HSE06 on r²SCAN geometries gives an O atom (bonded to 1 Ga and 2 Zn; 3.33 Å from the defect) at an O vacancy (charge +2; the missing O was bonded to 3 Zn; nearest metals Zn at 2.1 Å, Zn at 2.7 Å, Zn at 2.7 Å, Ga at 3.2 Å and Zn at 3.3 Å) in a-GaZnO (Ga:Zn = 1:2) (remark: such values missed their lab check; a learned potential made the glass; includes a lasting rearrangement of the glass) a ¹⁷O quadrupole coupling constant (C_Q) of 5.55 MHz.
RPBE//rev-vdW-DF2 predicts that CH2OH adsorbed on (211)-oriented iridium after prior adsorption of 1.6 C₅H₅ groups per nm² (surface cell area 1.82 nm²) (remark: the same calculation in rev-vdW-DF2 missed its lab check on clean surfaces; an adsorbed state may be short-lived; the clean surface's cell may differ in width) has an adsorption energy difference from the bare surface (positive if weaker) of 0.21 eV.
r²SCAN on PBEsol geometries predicts that randomly placed Si atoms on Al sites in copper dialuminide (CuAl2) [I4/mcm, #140] (c = 11.9/100 per lattice site, or 18% relative to Al sites only) has an approximate Cu share of the projected DOS at the Fermi level of 53 %, an approximate Al share of the projected DOS at the Fermi level of 36 % and an approximate Si share of the projected DOS at the Fermi level of 11 %.
DD-r²SCAN predicts that a magnesium substitutional on silicon adjacent to a magnesium substitutional on silicon in 4H-silicon carbide (one Si(h) and one Si(k) site, total magnetic moment 2 μB in charge state 0 and 3 μB in charge state -1, metastable configuration for charge -1) (remark: the spin is unsure; may be a broken-symmetry spin state; such values missed their lab check) has a vertical emission energy for radiative capture of an electron by the defect in charge state 0 of 2.26 eV, a vertical photoionization energy for electron emission from charge state -1 of 2.92 eV, an E_em^vert (h⁺ capture, initial q = -1) of 0.58 eV and a Franck-Condon photoionization energy for hole release from charge 0 of 1.25 eV.
PBEsol on r²SCAN geometries gives an indium substitutional on aluminum in AlNTi2 [P63/mmc, #194] (remark: not checked against measurements) a defect formation energy of dissolved In, chemical potentials fixed by bulk In and bulk Al of 0.35 eV.
PBEsol on r²SCAN geometries predicts that Sn at an Ti site in a-Ti35Al15N50 (mean of the per-site values) (remark: not checked against measurements; a learned potential made the glass) has a substitutional defect formation energy (bulk Sn and bulk Ti reservoirs) of 4.19 eV.
r²SCAN ΔSCF on HSE06 geometries predicts that a Si atom (bonded to 1 O at 1.68 Å and 3 Si at 2.39 to 2.54 Å; 1.3 Å from the defect's centre; 0.4 Å into the Si from the Si/SiO2 interface at the channel's lower face) at an O vacancy (charge 0; 0.2 Å into the Si from the Si/SiO2 interface at the channel's lower face) in a stack of HfO2/SiO2/Si(001) (remark: atoms' shifts narrowly missed their lab check; one small model of the interface; the frozen core made Si's shifts 12% too large in test molecules) has a Si 2p BE shift vs. the same atom without the defect of -0.73 eV.
r²SCAN+rVV10 predicts that the reaction Sn(NMe2)4 → Sn(NMe2)3* + NMe2* (dissociative adsorption) on bare anatase TiO2(101) (1.16 nm² cell) (remark: charges from the smooth valence density) has a combined Bader charge of the gas-phase-derived atoms in the adsorbed product state of 0.38 e.
RPBE//rev-vdW-DF2 gives the bond-breaking step MoCl5* → MoCl4* + Cl* on hydrogen-precovered molybdenum (321), 10.8 H nm⁻² (surface cell area 1.11 nm²) (remark: the saddle has no imaginary mode on a rigid slab; the layer rearranges into a higher form than its reference, and a lower one may exist; any barrier to entering the layer is left out; further bonds break past the saddle) an E_TS − E(gas-phase reactant) of -2.69 eV.
LAK on r²SCAN+rVV10 geometries gives Se-doped 2H-MoS2 (P63/mmc, 6.25% of S sites substituted, 2.3×10²¹ cm⁻³) (bulk layered structure, periodically repeated neutral impurities, r2SCAN+rVV10 lattice of the pure host, spin-orbit coupling not included) (remark: not checked against measurements) a doping-induced valence band edge shift (aligned at the host cores) of 0.005 eV, a VBM spectral weight of 100 %, a Se-projected weight of the valence-band edge of 1.4 %, a conduction-band shift ΔE_c relative to the undoped crystal, aligned at the host cores of -0.017 eV, a Bloch character retained by the conduction band edge of 99 % and a fraction of the conduction band edge state on selenium of 3.1 %.
DD-r²SCAN gives an oxygen-site vacancy adjacent to an oxygen-site vacancy in corundum (alumina) (total magnetization (μB): 1 for q = -1, 0 for q = -2) (remark: such values missed their lab check) a full width at half maximum of the emission band at 0 K for hole capture at charge -2 of 0.64 eV.
DD-r²SCAN predicts that a platinum substitutional on gallium in gallium phosphide (GaP) (total magnetization (μB): 2 for q = +1, 3 for q = 0) (remark: the spin is unsure; such values missed their lab check) has a Franck–Condon shift d_FC in charge state +1, from the geometry of charge state 0 of 0.11 eV, a S (q = +1, from the q = 0 geometry) of 5.4, an effective phonon energy ħΩ in charge state +1, along the +1/0 configuration coordinate of 18 meV, a Franck–Condon shift d_FC in charge state 0, from the geometry of charge state +1 of 0.13 eV, a S (q = 0, from the q = +1 geometry) of 5.8 and an effective phonon energy ħΩ in charge state 0, along the +1/0 configuration coordinate of 19 meV.